Simulation summary

At the r²SCAN level, CoSi/AlAs (001) shows an interfacial energy per unit area (γ_int) of 1.87 J m-2.
According to r²SCAN, CuAl on Ge(001) has an interfacial energy per unit area (γ_int) of 1.03 J m-2.